Calculated properties

| compound | case | method | remark | binding energy offset of the gallium 2p3/2 photoemission peak from the substrate's own peak [eV] | initial-state term of ΔE$_{B}$(Ga 2p3/2) relative to the substrate line [eV] | Ga 2p3/2 XPS shift due to final-state effects, measured from the substrate's own peak [eV] |
|---|---|---|---|---|---|---|
| bare GaN(10$\bar{1}$0) surface | surface Ga atom (bonded to 3 N, and to W of the adsorbate; 0.1 Å above the adsorbate-free surface's top heavy atom) beside reacted W(CO)6 (split into C6O5W (on Ga and N) and O (on Ga)), adsorption density 1.01 nm⁻² | r2SCAN ΔSCF on r2SCAN+rVV10 geometries | its lab check passed, but had no case like this; other products may be lower | 0.67 | 0.88 | -0.21 |